With BSE on r²SCAN, we obtain for K₃Cu₃P₂ in #166 a linear dichroism in P K-edge XAS of 0.08 Mb and an energy of the first P K-edge peak below the conduction band minimum (BSE) of -0.6 eV.
Calculations on an ordered AgGaTe₁.₅S₀.₅(001) slab in #5 with r²SCAN+rVV10 yield a surface energy of 0.46 J/m2.
With hybrid DFT (HSE06), we obtain for InCrF₆ in #148 a cell volume per atom of 14.1 Å3/atom.
Calculations on Sc₃TaOs₄ in #229 (spin-orbit: if heavy) with derived from Eliashberg theory (on r²SCAN's linear response, with PBEsol's spin-orbit correction) yield a depairing critical current density in the clean limit of 0.00 MA/cm².